An O atom (bonded to 2 In and 1 Ga; 3.21 Å from the defect) at an O vacancy (charge 0; the missing O was bonded to 4 In; nearest metals In at 2.0 Å, In at 2.1 Å, In at 2.5 Å, In at 2.7 Å and Ga at 3.4 Å) in non-crystalline In–Ga–Zn oxide with [In]:[Ga]:[Zn] = 4:1:1 was studied in r²SCAN (remark: such values missed their lab check; a learned potential made the glass), where its NQCC C_Q for ¹⁷O equals 5.22 MHz and its asymmetry parameter η of the electric field gradient tensor equals 0.14.
Within LAK on r²SCAN geometries, an O atom (bonded to 1 In and 2 Ga; 3.59 Å from the defect) at interstitial H (charge +1; as a hydroxyl; nearest metals Ga at 2.5 Å, In at 2.6 Å, In at 2.8 Å, In at 2.8 Å and In at 3.1 Å) in amorphous In-Ga-Zn oxide (In:Ga:Zn = 2:3:1) (remark: such values missed their lab check; a learned potential made the glass) is found to have a NQCC C_Q for ¹⁷O of 3.51 MHz.
An O atom (bonded to 3 In and 1 Zn; 3.52 Å from the defect) at interstitial H (charge +1; as a hydroxyl; nearest metals Zn at 2.3 Å, Zn at 2.5 Å, In at 2.6 Å, In at 2.9 Å and Zn at 2.9 Å) in amorphous InZnO_x (In/Zn = 1/3) was studied in HSE06 on r²SCAN geometries (remark: such values missed their lab check; a learned potential made the glass; includes a lasting rearrangement of the glass), where its NQCC C_Q for ¹⁷O equals 2.50 MHz.
An O atom (bonded to 1 In and 2 Zn; 3.54 Å from the defect) at an O vacancy with one H 3.0 Å away (charge -1; as H on metal; the missing O was bonded to 2 In and 1 Zn; the metals nearest to the vacant site are In at 1.4 Å, In at 2.4 Å, Zn at 2.6 Å, Ga at 3.1 Å and In at 3.7 Å) in amorphous InGaZnO₄ with a low mass density of 4.75 g cm⁻³ was studied in r²SCAN (remark: such values missed their lab check; a learned potential made the glass; metals trap two of the electrons, and in HSE06 such forms are almost never as stable as charge +1), where its NQCC C_Q for ¹⁷O equals -4.55 MHz and its asymmetry parameter η of the electric field gradient tensor equals 0.74.
Within r²SCAN, an O atom (bonded to 2 In and 2 Zn at 1.97 to 2.27 Å) in amorphous In-Zn oxide (In:Zn = 1:2) (defect-free, quenched sample 3) (remark: such values missed their lab check; a learned potential made the glass; the sign means little, as η is near 1) is found to have a NQCC C_Q for ¹⁷O of 2.19 MHz and an asymmetry parameter η of the electric field gradient tensor of 0.92.
An O atom (bonded to 1 Ga and 2 Zn; 2.86 Å from the defect) at an O vacancy (charge +2; the missing O was bonded to 1 Ga and 3 Zn; nearest metals Zn at 2.3 Å, Zn at 2.4 Å, Zn at 2.6 Å, Ga at 3.0 Å and Zn at 3.4 Å) in non-crystalline In–Ga–Zn oxide with [In]:[Ga]:[Zn] = 2:1:3 was studied in HSE06 on r²SCAN geometries (remark: such values missed their lab check; a learned potential made the glass), where its NQCC C_Q for ¹⁷O equals 3.73 MHz.
An O atom (bonded to 3 Ga; 2.77 Å from the defect) at an O vacancy holding one H (charge +1; as H on metal; the missing O was bonded to 2 Ga and 1 Zn; nearest metals Ga at 1.6 Å, Zn at 2.4 Å, Ga at 2.4 Å, Ga at 3.1 Å and Ga at 3.1 Å) in amorphous Ga-Zn oxide (Ga:Zn = 2:1) was studied in LAK on r²SCAN geometries (remark: such values missed their lab check; a learned potential made the glass), where its NQCC C_Q for ¹⁷O equals 5.63 MHz.
Within HSE06 on r²SCAN geometries, an O atom (bonded to 1 Ga and 2 Zn at 1.81 to 2.10 Å) in amorphous GaZnO_x (Ga/Zn = 1/2) (sample 4, generated by quenching, no defect introduced) (remark: such values missed their lab check; a learned potential made the glass) is found to have a NQCC C_Q for ¹⁷O of -2.79 MHz.
Within HSE06 on r²SCAN geometries, an O atom (bonded to 3 Ga; 3.79 Å from the defect) at an O vacancy holding one H (charge +1; as H on metal; the missing O was bonded to 3 Ga; nearest metals Ga at 1.8 Å, Ga at 1.8 Å, Ga at 2.0 Å, Zn at 2.9 Å and Ga at 3.0 Å) in amorphous GaZnO_x (Ga/Zn = 5/1) (remark: such values missed their lab check; a learned potential made the glass) is found to have a NQCC C_Q for ¹⁷O of 5.56 MHz.
Within r²SCAN, an O atom (bonded to 3 In and 1 Ga; 2.90 Å from the defect) at interstitial H (charge -1; as H on metal; nearest metals In at 1.8 Å, In at 2.0 Å, Ga at 2.9 Å, In at 3.1 Å and In at 3.3 Å) in amorphous InGaO_x (In/Ga = 3/1) (remark: such values missed their lab check; a learned potential made the glass; usually not the lowest form at this charge) is found to have a NQCC C_Q for ¹⁷O of 2.11 MHz and an asymmetry parameter η of the electric field gradient tensor of 0.81.
An O atom (bonded to 3 In and 1 Ga at 1.83 to 2.36 Å) in amorphous InGaO_x (In/Ga = 2/1) (sample 7, generated by quenching, no defect introduced) was studied in HSE06 on r²SCAN geometries (remark: such values missed their lab check; a learned potential made the glass), where its NQCC C_Q for ¹⁷O equals 4.31 MHz.
Within r²SCAN, an O atom (bonded to 1 In and 2 Ga at 1.83 to 2.18 Å) (the lower in coupling of 2 such) in amorphous InGaO_x (In/Ga = 1/5) (sample 6, generated by quenching, no defect introduced) (remark: such values missed their lab check; a learned potential made the glass) is found to have a NQCC C_Q for ¹⁷O of 5.14 MHz and an asymmetry parameter η of the electric field gradient tensor of 0.62.